DFT results

| compound | symmetry | theory | result |
|---|---|---|---|
| VS3O9 | Cc | r2SCAN+U | heat of formation -1.5 eV/atom |
| LaFeGa3 | No. 221 | r²SCAN | wavelength of the dip in reflectivity 480 nm; reflectivity at the bottom of the spectral dip 43 % |
| CuBSeS | No. 24 | r²SCAN | 44 component of the elastic stiffness tensor in Voigt notation 79.1 GPa; 55 component of the elastic stiffness tensor in Voigt notation 71.9 GPa; 66 component of the elastic stiffness tensor in Voigt notation 82.2 GPa |
| Zn2FeWO6 | No. 1 | r2SCAN+U | per-atom electron population of the occupied Zn(3d) states 9.9; Zn 3d-band center vs. VBM (occupied states) -6.01 eV; per-atom electron population of the occupied Fe(3d) states 6.1; Fe 3d-band center vs. VBM (occupied states) -3.35 eV; per-atom electron population of the occupied W(5d) states 3.0; W 5d-band center vs. VBM (occupied states) -6.06 eV |